Computed values

hybrid DFT (HSE06) run on trigonal HgS₂Se₂W₂ (P-3m1, trigonal), carriers: both (remark: or more) finished: HSE06 conduction-band effective mass in the heavy-mass direction = 50 mₑ
hybrid DFT (HSE06) run on monoclinic H₅Mo₂N₈O₂Re₃ (Cm, monoclinic), carriers: electrons (remark: or more) finished: HSE06 conduction-band effective mass in the heavy-mass direction = 50 mₑ
hybrid DFT (HSE06) run on Sr15SnW8O40 (P1), carriers: both (remark: or more) finished: HSE06 conduction-band effective mass in the heavy-mass direction = 50 mₑ, mh* in the heaviest direction (HSE06) = 50 mₑ
hybrid DFT (HSE06) run on trigonal Al₄Mo₂O₉ (P-3c1, trigonal), carriers: electrons (remark: or more, without spin-orbit coupling) finished: HSE06 conduction-band effective mass in the heavy-mass direction = 50 mₑ